Simulation summary

HfPtZn$_2$ (space group F$\bar{4}$3m, no. 216) by MACE-MPA-0 (machine-learned potential) => Hill-averaged shear modulus G$_H$ 28.76 GPa, Young's modulus E in the Hill approximation 80.97 GPa, elastic stiffness constant C$_{11}$ 156.7 GPa, elastic stiffness constant C$_{12}$ 140.3 GPa, elastic stiffness constant C$_{44}$ 61.90 GPa, ν$_{VRH}$ 0.407
TaRhFe (space group P63/mmc) by PET-OMat-S (machine-learned potential) => heat of formation -0.25 eV/atom
TaNiGa (space group F$\bar{4}$3m, no. 216) by DFT (PBEsol) (remark: doubtful: the gap is so narrow that the bands may be inverted) => electron effective mass 0.25 m0
Ca2MgNSb (space group P4/mmm) by DFT-LDA => cell volume per atom 19.7 Å^3/atom
thortveitite-type In$_2$Si$_2$O$_7$ by hybrid DFT (HSE06) => theoretical VBM–CBM gap 4.74 eV
Au$_2$O$_3$ (space group Fdd2, no. 43) by DFT (r2SCAN) => lowest q = 0 optical phonon frequency ν$_{opt}$ (minus sign if imaginary) 91.39 cm-1, average lattice thermal conductivity at room temperature 36.83 W/(m·K), average κ$_L$ at room temperature (isotopically pure) 36.85 W/(m·K)
ordered MgSnP$_{1.5}$As$_{0.5}$ (space group C2, no. 5) by hybrid DFT (HSE06) => cell volume per atom 25.6 Å^3/atom
VNi (space group P4/mmm, no. 123) by DFT-LDA => heat of formation -0.23 eV/atom